| Crystal | Space group | System | Functional | VBM depth below vacuum [eV] |
|---|---|---|---|---|
| K₂Hg₂AsSb(112̄0) surface | P3m1 | d_slab = 9.3 Å | hybrid DFT (HSE06) | 4.28 |